First-principles data

r2SCAN+SOC gives Cs$_2$ReI$_5$Br (space group I4mm) an orbital moment of Re for c-axis magnetisation of 0.046 μB, a Re orbital moment for magnetization along [110] of 0.016 μB and a Br orbital moment for magnetization along [110] of 0.014 μB.
r2SCAN+SOC gives In$_2$CrCl$_2$F$_2$ (space group P$\bar{1}$) an orbital moment μ$_L$ of Cr for spins parallel to [1 0.21 0.44] of -0.029 μB and an orbital moment μ$_L$ of Cr for spins parallel to [1 −0.33 −0.70] of -0.018 μB.
r2SCAN+SOC predicts that MgZrNi$_{10}$ (space group Pmmm) has an orbital moment of Zr for c-axis magnetisation of -0.007 μB.
r2SCAN+SOC gives Y$_6$MnSn$_2$ (space group P$\bar{6}$2m) an orbital moment of Mn for c-axis magnetisation of 0.001 μB, an orbital moment of Sn for c-axis magnetisation of 0.001 μB, an orbital magnetic moment of manganese with spins along the a axis of -0.002 μB and an orbital magnetic moment of tin with spins along the a axis of 0.003 μB.
r2SCAN+SOC gives FeNi2 (space group I41/amd) an orbital moment of Fe for c-axis magnetisation of 0.052 μB and an orbital magnetic moment of iron with spins along the a axis of 0.053 μB.
r2SCAN+SOC predicts that NiVSe4 (space group Cm) has an orbital moment μ$_L$ of Ni for spins parallel to [0.31 0 1] of 0.022 μB, an orbital moment μ$_L$ of V for spins parallel to [0.31 0 1] of -0.026 μB and a Ni orbital moment for magnetization along the b axis of 0.015 μB.
r2SCAN+SOC predicts that TaNi$_5$Pt$_6$ (space group Cmmm) has an orbital magnetic moment of tantalum with spins along the a axis of -0.016 μB and an orbital moment of Ta for c-axis magnetisation of -0.019 μB.
r2SCAN+SOC gives HfMn2Pt9 (space group P4/mmm) an orbital moment of Hf for c-axis magnetisation of 0.004 μB, an orbital moment of Mn for c-axis magnetisation of 0.025 μB, an orbital magnetic moment of hafnium with spins along the a axis of 0.009 μB and an orbital magnetic moment of manganese with spins along the a axis of 0.025 μB.
r2SCAN+SOC gives La$_2$Co$_2$SnC (space group Immm) a La orbital moment for magnetization along the b axis of -0.006 μB, a Sn orbital moment for magnetization along the b axis of 0.001 μB, an orbital magnetic moment of lanthanum with spins along the a axis of -0.007 μB and an orbital magnetic moment of tin with spins along the a axis of 0.003 μB.
r2SCAN+SOC predicts that LaCr$_2$Si$_2$C (space group P4/mmm) has an orbital moment of Cr for c-axis magnetisation of 0.025 μB and an orbital magnetic moment of chromium with spins along the a axis of -0.002 μB.
r2SCAN+SOC gives Cr$_4$GeAsN$_2$ (space group P$\bar{6}$m2) an orbital moment of As for c-axis magnetisation of 0.002 μB and an orbital magnetic moment of arsenic with spins along the a axis of 0.001 μB.
r2SCAN+SOC predicts that ThMn$_2$Ge$_2$ (space group I4/mmm) has an orbital moment of Mn for c-axis magnetisation of 0.004 μB and an orbital magnetic moment of manganese with spins along the a axis of 0.013 μB.
r2SCAN+SOC predicts that MnTi$_3$Te$_6$ (space group R$\bar{3}$) has an orbital moment of Mn for c-axis magnetisation of 0.021 μB, an orbital moment of Te for c-axis magnetisation of 0.001 μB, an orbital magnetic moment of manganese with spins along the a axis of 0.039 μB and an orbital magnetic moment of tellurium with spins along the a axis of 0.005 μB.
r2SCAN+SOC gives Co2ZnGa2 (space group P4/mbm) an orbital moment of Ga for c-axis magnetisation of -0.001 μB and an orbital magnetic moment of gallium with spins along the a axis of -0.003 μB.
r2SCAN+SOC gives Y2Mg2Fe (space group I4/mmm) an orbital moment of Y for c-axis magnetisation of -0.006 μB.
r2SCAN+SOC predicts that ScWMn$_4$ (space group F$\bar{4}$3m) has a Mn orbital moment for magnetization along the b axis of 0.018 μB and an orbital magnetic moment of manganese with spins along the a axis of 0.012 μB.